Pd₂YF₈ (C2/m, no. 12) / DFT-r2SCAN / minimum Pd–F interatomic distance 1.95 angstrom / minimum Y–F interatomic distance 2.16 angstrom
RhNiSc₄ (C2/c, no. 15) / DFT-r2SCAN / minimum Sc–Ni interatomic distance 2.63 angstrom / minimum Sc–Rh interatomic distance 2.68 angstrom
C₁₂H₁₂CaN₂O₈ (P2₁/c, no. 14) / r2SCAN+rVV10 / hydrostatic pressure coefficient of the energy gap -58.0 meV/GPa / theoretical hydrostatic deformation potential of the gap (dE_g/dlnV) 1.18 eV / theoretical derivative of the smallest direct gap with respect to ln V 1.22 eV / inverse volume compressibility 20.3 GPa
ScHf4Ru5 (P4/mmm) / DFT-r2SCAN / ΔE_f -0.84 eV atom⁻¹
FePd6In (P4/mmm) / DFT-r2SCAN / CIE 1976 lightness 85 / CIE a* -1 / color parameter b* 1 / metric chroma C*_ab 1
Na2CdFeCl6 (P1) / r2SCAN+U shifted to the HSE06 gap / static refractive index n(0) 1.77 / ε_inf 3.14 / refractive index at 589 nm 1.81 / Δn(λ → ∞) 0.010 / refractive-index anisotropy at 589 nm 0.012 / Abbe number 30
NbCe₃O₇ (Cmcm, no. 63) / r2SCAN+U / E_hull 0.0 meV atom⁻¹ / density ρ 6.37 g/cm3
BeBa₂P₂ (Ibam, no. 72) / DFT-HSE06 / theoretical minimum direct band gap 1.17 eV / theoretical band gap in the presence of spin-orbit coupling 1.09 eV
Fe₅CrSc₂B₂ (P42₁2, no. 90) / DFT-r2SCAN / cell volume per atom 12.1 Å^3/atom
ScY₄ (I4/mmm, no. 139) / DFT-r2SCAN / reflectivity for light of wavelength 450 nm 46 % / reflectivity for light of wavelength 550 nm 50 % / reflectivity for light of wavelength 633 nm 50 % / reflectivity for light of wavelength 650 nm 51 %
Nb₂TaSb (Ama2, no. 40) / DFT-r2SCAN / ΔE_f -0.30 eV atom⁻¹
CuPdZrSc (F4̄3m, no. 216) / DFT-r2SCAN / CIE 1976 lightness 70 / CIE a* 7 / color parameter b* 13 / metric chroma C*_ab 14
RhNi₃Sc₂Si₄ (P4̄m2, no. 115) / DFT-r2SCAN / incompressibility 168 GPa
Ca₂BO₃Cl (P2₁/c, no. 14) / DFT-r2SCAN / mean net atomic charge of Ca from Bader analysis 1.62 e / mean net atomic charge of B from Bader analysis 2.40 e / mean net atomic charge of O from Bader analysis -1.60 e / mean net atomic charge of Cl from Bader analysis -0.83 e
C2H2BF3IN (P21/c) / r2SCAN+rVV10 / principal EFG component V_zz at the B site 0.86 ×10²¹ V/m² / EFG asymmetry parameter η at the B site 0.14 / B quadrupolar coupling constant C_Q (absolute value) 0.845 MHz / position of the highest-frequency peak in the boron NQR spectrum 0.424 MHz / principal EFG component V_zz at the N site -2.43 ×10²¹ V/m² / EFG asymmetry parameter η at the N site 0.09
Cu₄RbS₃ (P4/mmm, no. 123) / DFT-r2SCAN / CIE 1976 lightness 51 / CIE a* -5 / color parameter b* 4 / metric chroma C*_ab 7
Mg₅BaSb₄ (P3̄m1, no. 164) / r2SCAN+rVV10 / incompressibility 44 GPa
cubic antiperovskite Na₃OCl / DFT-r2SCAN / n(O 2p) per atom summed over filled states 5.4 / O 2p-band center vs. VBM (occupied states) -0.28 eV / n(Cl 3p) per atom summed over filled states 5.7 / Cl 3p-band center vs. VBM (occupied states) -3.39 eV
SnLa₃N (P6₃/mmc, no. 194) / r2SCAN+rVV10 / mean net atomic charge of La from Bader analysis 1.25 e / mean net atomic charge of Sn from Bader analysis -2.01 e / mean net atomic charge of N from Bader analysis -1.75 e
MgSc₄ (I4/mmm, no. 139) / DFT-r2SCAN / elastic tensor component C11 104 GPa / elastic tensor component C12 12.4 GPa / elastic tensor component C13 44.8 GPa / elastic tensor component C33 64.9 GPa / elastic tensor component C44 56.3 GPa / elastic tensor component C66 20.8 GPa
InAu₄Ag₅ (C2/m, no. 12) / DFT-r2SCAN / cell volume per atom 17.8 Å^3/atom
KIn4I5 (I4/m) / r2SCAN+rVV10 shifted to the HSE06 gap / static refractive index n(0) 2.48 / ε_inf 6.16 / refractive index at 589 nm 2.93 / Δn(λ → ∞) 0.067 / refractive-index anisotropy at 589 nm 0.234 / energy at which direct absorption first reaches 1 per micrometre 2.09 eV
Eu3Cu2Zn2P4 (P-3m1) / DFT-r2SCAN / Zn quadrupolar coupling constant C_Q (absolute value) 3.56 MHz / position of the highest-frequency peak in the zinc NQR spectrum 1.07 MHz
W₃La₄N₁₀ (I4/mmm, no. 139) / DFT-r2SCAN / CIE 1976 lightness 67 / CIE a* -1 / color parameter b* -2 / metric chroma C*_ab 2